Calculated properties

Within r²SCAN-D4/SMD//B3LYP-D4 with no outer waters, aqueous complex formation ([Hg(H2O)6]^2+ + C5H7O2^- = [Hg(C5H7O2)(H2O)3]^+ + 3 H2O) (ligand, in any protonation state: acetylacetonate) (remark: the same calculation in ωB97M-V/SMD missed its lab check; the method's mean absolute error on like measurements is 10.1 log units) is found to have a log10 of the binding constant at 25 °C of 19.4. the aqueous equilibrium [Cu(NH2OH)2]⁺ + NH2OH ⇌ [Cu(NH2OH)3]⁺ (ligand, in any protonation state: hydroxylamine) was studied in ωB97M-V/SMD//B3LYP-D4 with 12 explicit outer waters (remark: this method missed its lab check; the method's mean absolute error on like measurements is 2.5 log units; a species may have a lower form), where its log10 of the binding constant at 25 °C equals 0.6 and its standard Gibbs energy of reaction at 25 °C equals -3.3 kJ/mol. [Sn(C3H4N2)(H2O)3]²⁺ + C3H4N2 ⇌ [Sn(C3H4N2)2(H2O)2]²⁺ + H2O in water (ligand, in any protonation state: imidazole) was studied in DLPNO-CCSD(T)/CBS//B3LYP-D4 plus ωB97M-V/SMD solvation with no outer waters (remark: the same calculation in ωB97M-V/SMD missed its lab check; the method's mean absolute error on like measurements is 9.5 log units), where its log10 of the binding constant at 25 °C equals 3.9. the displacement of 2 H2O from aqueous [Rh(H2O)6]³⁺ by one C2H4NO2⁻ anion to form [Rh(C2H4NO2)(H2O)4]²⁺ (ligand, in any protonation state: glycinate) was studied in ωB97M-V/SMD//B3LYP-D4 with no outer waters (remark: this method missed its lab check; the method's mean absolute error on like measurements is 9.3 log units), where its log10 of the binding constant at 25 °C equals 31.2 and its standard Gibbs energy of reaction at 25 °C equals -178.3 kJ/mol. Within ωB97M-V/SMD//B3LYP-D4 with 12 explicit outer waters plus a DLPNO-CCSD(T) correction found without them, the stepwise complex formation reaction [Pd(H2O)4]²⁺ + Br⁻ ⇌ [PdBr(H2O)3]⁺ + H2O in aqueous medium (remark: the same calculation in ωB97M-V/SMD missed its lab check; the method's mean absolute error on like measurements is 2.3 log units; a structure keeps a stray imaginary mode) is found to have a log10 of the binding constant at 25 °C of 8.0. Within ωB97M-V/SMD//B3LYP-D4 with 12 explicit outer waters, the displacement of 2 H2O from aqueous [Ce(H2O)8]³⁺ by one C7H4O3²⁻ ion to form [Ce(C7H4O3)(H2O)6]⁺ (ligand, in any protonation state: salicylate) (remark: this method missed its lab check; the method's mean absolute error on like measurements is 2.5 log units) is found to have a log10 of the binding constant at 25 °C of 10.4 and a standard Gibbs energy of reaction at 25 °C of -59.6 kJ/mol. Within PBE0-D3(BJ)/SMD//B3LYP-D4 with 12 explicit outer waters, the aqueous equilibrium [Ga(H2O)6]³⁺ + C6H12NO4⁻ ⇌ [Ga(C6H12NO4)(H2O)2]²⁺ + 4 H2O (ligand, in any protonation state: bicinate) (remark: the same calculation in ωB97M-V/SMD missed its lab check; the method's mean absolute error on like measurements is 3.3 log units) is found to have a log10 of the binding constant at 25 °C of 14.1. Within ωB97M-V/C-PCM//B3LYP-D4 with no outer waters, the aqueous equilibrium [HfCl3(H2O)4]⁺ + Cl⁻ ⇌ [HfCl4(H2O)2] + 2 H2O (remark: the same calculation in ωB97M-V/SMD missed its lab check) is found to have a log10 of the binding constant at 25 °C of 7.6. the complex formation step Ni(H2PO4)2(H2O)4 + H2PO4⁻ ⇄ Ni(H2PO4)3(H2O)3⁻ + H2O in aqueous medium (ligand, in any protonation state: phosphate) was studied in ωB97M-V/SMD//B3LYP-D4 with no outer waters (remark: this method missed its lab check; the method's mean absolute error on like measurements is 9.3 log units), where its log10 of the binding constant at 25 °C equals 3.7 and its standard Gibbs energy of reaction at 25 °C equals -20.8 kJ/mol. [Bi(C2H3N3)(H2O)7]³⁺ + C2H3N3 ⇌ [Bi(C2H3N3)2(H2O)6]³⁺ + H2O in water (ligand, in any protonation state: 1,2,4-triazole) was studied in PBE0-D3(BJ)/SMD//B3LYP-D4 with 12 explicit outer waters (remark: the same calculation in ωB97M-V/SMD missed its lab check; the method's mean absolute error on like measurements is 3.3 log units), where its log10 of the binding constant at 25 °C equals 1.4. the aqueous equilibrium [Ga(H2O)6]³⁺ + C6H18N4 ⇌ [Ga(C6H19N4)(OH)(H2O)2]³⁺ + 3 H2O (ligand, in any protonation state: triethylenetetramine) was studied in PBE0-D3(BJ)/SMD//B3LYP-D4 with no outer waters (remark: the same calculation in ωB97M-V/SMD missed its lab check; the method's mean absolute error on like measurements is 10.0 log units), where its log10 of the binding constant at 25 °C equals 38.3. the aqueous equilibrium [Ni(C2H8N2)2(H2O)2]²⁺ + C2H8N2 ⇌ [Ni(C2H8N2)3]²⁺ + 2 H2O (ligand, in any protonation state: ethylenediamine) was studied in ωB97M-V/SMD//B3LYP-D4 with no outer waters (remark: this method missed its lab check; the method's mean absolute error on like measurements is 9.3 log units), where its log10 of the binding constant at 25 °C equals 9.4 and its standard Gibbs energy of reaction at 25 °C equals -53.6 kJ/mol. the aqueous equilibrium [Ce(H2O)9]⁴⁺ + NO3⁻ ⇌ [Ce(NO3)(H2O)8]³⁺ + H2O (ligand, in any protonation state: nitrate) was studied in r²SCAN-D4/SMD//B3LYP-D4 with no outer waters (remark: the same calculation in ωB97M-V/SMD missed its lab check; the method's mean absolute error on like measurements is 10.1 log units), where its log10 of the binding constant at 25 °C equals 4.6. the displacement of 3 H2O from aqueous [Ce(H2O)8]³⁺ by one C5H7NO4²⁻ ion to form [Ce(C5H7NO4)(H2O)5]⁺ (ligand, in any protonation state: L-glutamate) was studied in PBE0-D3(BJ)/SMD//B3LYP-D4 with no outer waters (remark: the same calculation in ωB97M-V/SMD missed its lab check; the method's mean absolute error on like measurements is 10.0 log units), where its log10 of the binding constant at 25 °C equals 19.4. the binding of CH2N5⁻ to [Fe(CH2N5)(H2O)5]⁺ in water to form [Fe(CH2N5)2(H2O)4] and H2O (ligand, in any protonation state: 5-aminotetrazolate) was studied in ωB97M-V/C-PCM//B3LYP-D4 with no outer waters (remark: the same calculation in ωB97M-V/SMD missed its lab check), where its log10 of the binding constant at 25 °C equals 6.3. Within PBE0-D3(BJ)/SMD//B3LYP-D4 with 12 explicit outer waters, [Mn(H2O)6]³⁺(aq) + H3SiO4⁻(aq) ⇌ [Mn(H3SiO4)(H2O)5]²⁺(aq) + H2O (ligand, in any protonation state: silicate) (remark: the same calculation in ωB97M-V/SMD missed its lab check; the method's mean absolute error on like measurements is 3.3 log units) is found to have a log10 of the binding constant at 25 °C of 12.0. the binding of SO4²⁻ to [La(SO4)(H2O)8]⁺ in water to give [La(SO4)2(H2O)7]⁻ and H2O (ligand, in any protonation state: sulfate) was studied in r²SCAN-D4/SMD//B3LYP-D4 with 12 explicit outer waters (remark: the same calculation in ωB97M-V/SMD missed its lab check; the method's mean absolute error on like measurements is 2.9 log units), where its log10 of the binding constant at 25 °C equals 2.5. the displacement of 4 H2O from aqueous [Fe(H2O)6]³⁺ by one C6H12NO4⁻ anion to form [Fe(C6H12NO4)(H2O)2]²⁺ (ligand, in any protonation state: bicinate) was studied in ωB97M-V/SMD//B3LYP-D4 with no outer waters (remark: this method missed its lab check; the method's mean absolute error on like measurements is 9.3 log units), where its log10 of the binding constant at 25 °C equals 26.7 and its standard Gibbs energy of reaction at 25 °C equals -152.4 kJ/mol. Within ωB97M-V/SMD//B3LYP-D4 with 12 explicit outer waters, the aqueous equilibrium [Ni(C5H7O2)(H2O)4]⁺ + C5H7O2⁻ ⇌ [Ni(C5H7O2)2(H2O)2] + 2 H2O (ligand, in any protonation state: acetylacetonate) (remark: this method missed its lab check; the method's mean absolute error on like measurements is 2.5 log units) is found to have a log10 of the binding constant at 25 °C of 7.5 and a standard Gibbs energy of reaction at 25 °C of -43.1 kJ/mol. Within ωB97M-V/SMD//B3LYP-D4 with no outer waters, the displacement of 2 H2O from aqueous [Mo(H2O)6]³⁺ by one C5H7O2⁻ anion to form [Mo(C5H7O2)(H2O)4]²⁺ (ligand, in any protonation state: acetylacetonate) (remark: this method missed its lab check; the method's mean absolute error on like measurements is 9.3 log units) is found to have a log10 of the binding constant at 25 °C of 24.6 and a standard Gibbs energy of reaction at 25 °C of -140.3 kJ/mol. Within LC-ωPBE-D3(BJ)/SMD//B3LYP-D4 with no outer waters, the reaction [Au(NH2OH)(H2O)]⁺ + NH2OH ⇌ [Au(NH2OH)2]⁺ + H2O in aqueous solution (ligand, in any protonation state: hydroxylamine) (remark: the same calculation in ωB97M-V/SMD missed its lab check; the method's mean absolute error on like measurements is 10.4 log units) is found to have a log10 of the binding constant at 25 °C of 9.6. the aqueous equilibrium [Au(C3H4N2)(H2O)3]³⁺ + C3H4N2 ⇌ [Au(C3H4N2)2(H2O)2]³⁺ + H2O (ligand, in any protonation state: pyrazole) was studied in r²SCAN-D4/SMD//B3LYP-D4 with no outer waters (remark: the same calculation in ωB97M-V/SMD missed its lab check; the method's mean absolute error on like measurements is 10.1 log units), where its log10 of the binding constant at 25 °C equals 14.6. the aqueous equilibrium [Pt(C3H2O4)(H2O)2] + C3H2O4²⁻ ⇌ [Pt(C3H2O4)2]²⁻ + 2 H2O (ligand, in any protonation state: malonate) was studied in ωB97M-V/SMD//B3LYP-D4 with no outer waters (remark: this method missed its lab check; the method's mean absolute error on like measurements is 9.3 log units; a structure keeps a stray imaginary mode), where its log10 of the binding constant at 25 °C equals 17.4 and its standard Gibbs energy of reaction at 25 °C equals -99.6 kJ/mol. [Ir(H2O)6]³⁺(aq) + C2H2N3⁻(aq) ⇌ [Ir(C2H3N3)(OH)(H2O)4]²⁺(aq) + H2O (ligand, in any protonation state: 1,2,4-triazole) was studied in PBE0-D3(BJ)/SMD//B3LYP-D4 with no outer waters (remark: the same calculation in ωB97M-V/SMD missed its lab check; the method's mean absolute error on like measurements is 10.0 log units), where its log10 of the binding constant at 25 °C equals 30.2. the aqueous equilibrium [Co(NO3)(H2O)5]²⁺ + NO3⁻ ⇌ [Co(NO3)2(H2O)4]⁺ + H2O (ligand, in any protonation state: nitrate) was studied in ωB97M-V/C-PCM//B3LYP-D4 with no outer waters (remark: the same calculation in ωB97M-V/SMD missed its lab check), where its log10 of the binding constant at 25 °C equals 8.5. Within ωB97M-V/C-PCM//B3LYP-D4 with no outer waters, the aqueous equilibrium [Zn(C2H8N2)2(H2O)2]²⁺ + C2H8N2 ⇌ [Zn(C2H8N2)3]²⁺ + 2 H2O (ligand, in any protonation state: ethylenediamine) (remark: the same calculation in ωB97M-V/SMD missed its lab check) is found to have a log10 of the binding constant at 25 °C of 9.6. the solution equilibrium [Fe(H2O)6]^3+ + C6H18N4 <=> [Fe(C6H19N4)(OH)(H2O)2]^3+ + 3 H2O with water as the solvent (ligand, in any protonation state: triethylenetetramine) was studied in ωB97M-V/C-PCM//B3LYP-D4 with no outer waters (remark: the same calculation in ωB97M-V/SMD missed its lab check), where its log10 of the binding constant at 25 °C equals 44.1. the reaction of [Cu(C5H7O2)(H2O)4]⁺ with C5H7O2⁻ in water yielding dissolved [Cu(C5H7O2)2(H2O)2] plus 2 H2O (ligand, in any protonation state: acetylacetonate) was studied in r²SCAN-D4/SMD//B3LYP-D4 with no outer waters (remark: the same calculation in ωB97M-V/SMD missed its lab check; the method's mean absolute error on like measurements is 10.1 log units), where its log10 of the binding constant at 25 °C equals 14.6. Within PBE0-D3(BJ)/SMD//B3LYP-D4 with 12 explicit outer waters, the solution equilibrium [Bi(C2H8NO)(OH)(H2O)5]^3+ + C2H7NO <=> [Bi(C2H6NO)(C2H8NO)(H2O)4]^3+ + 2 H2O with water as the solvent (ligand, in any protonation state: ethanolamine) (remark: the same calculation in ωB97M-V/SMD missed its lab check; the method's mean absolute error on like measurements is 3.3 log units) is found to have a log10 of the binding constant at 25 °C of 7.0.